First-principles data

| Crystal | Symmetry | System | Theory | Remark | Result |
|---|---|---|---|---|---|
| monoclinic HfO2(-111) bearing 2.3 terminal and 2.3 bridging OH groups per nm², after uptake of 3.1 HCl per nm² | - | removal of one surface atom as H2O(g), 1.31 nm² supercell | r2SCAN+rVV10 | not checked against measurements; a rebuilt layer, which a real surface needn't reach; an upper bound | removal energy at the easiest site found, with any ligands taken from the surface 1.35 eV |
| low-cristobalite SiO2(101) carrying 4.9 single (non-geminal) silanols per nm² | - | reaction OH* + aniline → NHPh* + H2O, at a gas pressure of 10 Pa, in a 1.63 nm² simulation cell | transition-state theory on ωB97M-V//r2SCAN+rVV10 | r2SCAN+rVV10 missed its lab check on sticking probabilities | log10(r_net / s⁻¹) per site at 150 °C, competing reactions neglected -12.7; log10(r_net / s⁻¹) per site at 250 °C, competing reactions neglected -10.6; log10(r_net / s⁻¹) per site at 350 °C, competing reactions neglected -9.1; log10(r_net / s⁻¹) per site at 450 °C, competing reactions neglected -8.1 |
| single Zn atom adsorbed on a free-standing 1H-MoS2 monolayer containing one substitutional Re at one Mo site | - | - | HSE06+rVV10 on r2SCAN+rVV10 geometries | not checked against measurements | through-plane migration barrier across the sheet from the landing site 3.95 eV |
| gas-phase dissociative electron attachment e⁻ + PdCp(OH) → PdCp + OH⁻ | - | - | r2SCAN-D4//ωB97X-D3(BJ) | not checked against measurements; a ground state's spin is unsure; a structure keeps a stray imaginary mode | minimum energy thermochemically required for the reaction at 0 K 1.45 eV |
| a-InGaZnO4 obtained at a quenching rate of 3 K ps⁻¹ | - | O atom (bonded to 1 In and 2 Zn at 1.90 to 2.09 Å), undefected host, quenched structure no. 7 | LAK on r2SCAN geometries | such values missed their lab check; a learned potential made the glass; the sign means little, as η is near 1 | oxygen-17 quadrupolar coupling C_Q 4.07 MHz |
| bcc Mo Σ3(110) twist GB with Ti solute | - | Mo-site substitution, solute areal density 1.19 nm⁻² | PBEsol + Landauer transport | the same calculation in r2SCAN missed its lab check on pure metals' clean boundaries; the solute hardly binds there; the solute's site lies off the boundary plane; may not be converged | ΔRA relative to the clean boundary 0.040 fΩ m²; resistance-area product 0.781 fΩ m²; mean probability of electron backscattering at the interface 48.3 %; Landauer G/A 0.6187 ×10¹⁵ S/m² |
| amorphous InGaZnO_x (In/Ga/Zn molar ratio 2/1/1) | - | O atom (neighbours Ga at 1.90 Å (which has 3 O), Zn at 2.02 Å (4 O), In at 2.21 Å (6 O), In at 2.22 Å (6 O); 2.51 Å from the defect) at an O vacancy (charge +1; the missing O was bonded to 1 In and 2 Ga; nearest metals Ga at 1.8 Å, In at 2.0 Å, Ga at 2.2 Å, Zn at 3.4 Å and In at 3.6 Å) | HSE06 on r2SCAN geometries | a learned potential made the glass; this form is never the stable one in HSE06 | site-projected s spin magnetisation (PAW sphere) 0.005 electrons; p contribution to the atom's net spin in its projector augmented-wave (PAW) sphere 0.037 electrons |
| gas-phase dissociative ionization e⁻ + TiCpMe3 → TiMe3⁺ + Cp + 2 e⁻ | - | - | PBE0-D3(BJ)//ωB97X-D3(BJ) | not checked against measurements | minimum energy thermochemically required for the reaction at 0 K 10.56 eV |
| β-Si3N4(0001) with 6.0 NH2/nm² and 6.0 NH/nm² | - | band of the twist of NH2 bonded to Hf and Si (mixed with the rock of NH2 bonded to Hf and Si; 2 modes per cell) at the reacting site after the step N-H* + Hf(OMe)4 → N-Hf(OMe)3* + MeOH, 1.5 nm² surface cell | rev-vdW-DF2 | not checked against measurements; the product may have lower forms | IR intensity per cell from the dynamic dipole normal to the surface 9.7 km/mol |
| TiO2 with an amorphous structure | - | one H2O molecule, at the transition state in the bottleneck of one simulation cell, within a ring of 5 Ti and 5 O, centered 1.4 Å from the nearest atom of the unperturbed glass, shortest contact H···O 1.41 Å | r2SCAN+rVV10 | a learned potential made the glass; bonds of the glass change; for the intact gas, which may also react with the glass | highest harmonic vibrational wavenumber of the guest in the rigid glass 3560 1/cm; ω_harm of the guest (2nd highest mode, fixed host) 2410 1/cm; harmonic vibrational frequency of the guest's 3rd highest mode with the glass atoms frozen 1580 1/cm; 4th highest harmonic eigenfrequency of the guest with the glass immobilised 1050 1/cm; 5th highest harmonic eigenfrequency of the guest with the glass immobilised 800 1/cm; 6th highest harmonic eigenfrequency of the guest with the glass immobilised 600 1/cm |
| pristine W(110) | - | adsorbed product of the step EtSH → SEt* + H* (EtSH dissociates at a bond to H), adsorption density 0.88 nm⁻² | r2SCAN on r2SCAN+rVV10 geometries | the product may have lower forms | Φ (with adsorbate) 4.06 eV |
| inward diffusion of B at the Pt(111) surface | - | 2.1 B atoms/nm², from its most stable site up to 2.15 Å deep to that 2.15 to 4.3 Å deep | r2SCAN+rVV10 + harmonic transition-state theory on rescaled rev-vdW-DF2 geometries and vibrations | not checked against measurements | log10 k (k in s⁻¹) at 200 °C -9.4; log10 k (k in s⁻¹) at 300 °C -5.5; log10 k (k in s⁻¹) at 400 °C -2.8 |
| aqueous reaction H2O + [PH(O)2(OPH(O)(OH))]⁻ → PH(O)(OH)2 + [PH(O)2(OH)]⁻ | - | non-ionized species at 1 mol·L⁻¹ in pure water, solvent not modeled explicitly | r2SCAN-D4/SMD//B3LYP-D4 | checked against only a few measurements | free-energy change ΔG from reactants to products at 25 °C -0.1 kJ mol⁻¹ |
| amorphous Ga-Zn oxide (Ga:Zn = 1:2) | - | Ga atom (neighbours O at 1.81, 1.86, 1.88 and 1.91 Å; nearest metal Zn at 2.84 Å; 4.48 Å from the defect) at an O vacancy (charge +1; the missing O was bonded to 2 Ga and 1 Zn; nearest metals Ga at 1.7 Å, Zn at 1.9 Å, Zn at 2.5 Å, Ga at 3.2 Å and Zn at 3.6 Å) | HSE06 on r2SCAN geometries | a learned potential made the glass; this form is never the stable one in HSE06 | site-projected s spin magnetisation (PAW sphere) 0.002 electrons; p contribution to the atom's net spin in its projector augmented-wave (PAW) sphere 0.002 electrons; d-orbital spin population in the atom's PAW sphere 0.001 electrons |
| wurtzite ZnO alloyed with Be at 8.33% of the cation sites | - | (0001) film, -3% epitaxial strain, one Zn44Be4O48 SQS supercell | r2SCAN+rVV10 | - | mean Born effective charge of Zn, ⊥ c 2.03 e; mean transverse (Born) effective charge Z*T of Zn for displacement and polarization along c 2.16 e; mean Born effective charge of Be, ⊥ c 1.93 e; mean transverse (Born) effective charge Z*T of Be for displacement and polarization along c 2.03 e; mean Born effective charge of O, ⊥ c -2.02 e; mean transverse (Born) effective charge Z*T of O for displacement and polarization along c -2.15 e |
| O atom transfer from adsorbed cyclo[C(CH2CH3)(O)CHCHCHCH] to the Ru(0001) surface to leave adsorbed EtCp | - | - | harmonic transition-state theory on rev-vdW-DF2 | this method missed its lab check on barriers | base-10 logarithm of the forward reaction rate constant in s⁻¹ at 200 °C 11.9; base-10 logarithm of the forward reaction rate constant in s⁻¹ at 300 °C 12.1; base-10 logarithm of the forward reaction rate constant in s⁻¹ at 400 °C 12.3; log10 of the reverse rate coefficient in s⁻¹ per surface site at 300 °C, for unit coverages of the reacting species -1.7 |
| Al3Pd2 | P-3m1 | Pd_Al–V_Al defect complex | RPBE | the same calculation in r2SCAN missed its lab check on diffusion in compounds; its lowest form is 2 × Al vacancy plus Pd interstitial; a lower path may exist | migration barrier along the c axis relative to the lowest metastable state on the path 0.96 eV; transition-state energy for migration along the c axis, referenced to the unreconstructed defect 0.79 eV |
| gas-phase reaction SiH2(NHtBu)2 → SiH2(NHtBu) + NHtBu | - | - | PBE0-D3(BJ) | not checked against measurements | bond dissociation enthalpy at 298 K 397.9 kJ mol⁻¹; molar reaction entropy Δ_rS_m at 298 K and 1 bar 209 J/(mol K) |
| C | Fd-3m | struck C lattice atom, PKA coordinated by 4 C, 184-atom supercell, 0 K, recoil direction [-0.04 -0.73 1], 35° from the direction to a bonded neighbor, impact parameter 0.4 Å with the C atom 2.5 Å ahead, single trajectory, PKA energy 27.1 eV | HSE06 on r2SCAN geometries | not checked against measurements | stored defect energy after relaxation 7.44 eV |
| dissociative attachment process e + WO2(OH)2 → O + WO(OH)2⁻ in the gas phase | - | - | PBE0-D3(BJ)//ωB97X-D3(BJ) | not checked against measurements | minimum energy thermochemically required for the reaction at 0 K 6.12 eV |
| Si | - | nearest-neighbor Al_Si–C_i pair, charge -1, atom: C with 3 Si at 1.76 to 1.80 Å, part of the defect | HSE06 ΔSCF on r2SCAN geometries | such values missed their lab check; one k-point can split like atoms by about 0.3 eV | ΔEB(C 1s) relative to C_Si (q = 0) -3.01 eV |
| gaseous BMeI⁻ | - | singlet, anion of: iodo(methyl)boron | ωB97X-D3(BJ) | - | Hirshfeld partial charge on boron -0.31 e; methyl ligand Hirshfeld charge q(Me) -0.23 e; Hirshfeld partial charge on iodine -0.46 e |
| wurtzite AlN alloyed with Y at 4.17% of the cation sites | - | single-domain, fully relaxed Al46Y2N48 supercell, one special quasi-random structure | PBEsol | the same calculation in r2SCAN+rVV10 missed its lab check | 33 component of the piezoelectric strain tensor d 7.2 pm/V; 31 component of the piezoelectric strain tensor d -3.0 pm/V; 15 component of the piezoelectric strain tensor d -3.6 pm/V; effective d33,f of a film clamped by its substrate, along c 5.12 pm/V |
| the gas-phase reaction ZrBr4 + H2O → ZrBr3(OH) + HBr | - | - | r2SCAN-D4//PBE0-D3(BJ) | not checked against measurements; the saddle lies below the separated products; the barrier from the reactants' complex may be much higher | enthalpy of activation at 298 K (one step, relative to separated reactants) 13.6 kJ mol⁻¹ |